First-principles data

Q: What does GGA-PBEsol give for Hf2WRu3Si3 (space group Amm2)?
A: The volume is 14.8 Å³/atom.

Task: estimate the LMBJ result for PbGe2Cl6 (space group C2/m) (-3% uniaxial strain along [100]).
Answer: electron effective mass 0.68 m_e

Task: estimate the PET-OMat-S (machine-learned potential) result for Y2CoWO6 (space group R-3).
Answer: lowest optical phonon at the zone centre (negative if imaginary) -90.75 cm⁻¹

Task: estimate the r²SCAN result for Mo7Co6 (space group R-3m) (+1.5% uniaxial strain along [1-100]).
Answer: density of states within about 0.4 eV of the Fermi level 0.973 states/eV per atom, energy relative to the unstrained cell 2.664 meV/atom and uniaxial stress, positive in tension 4.381 GPa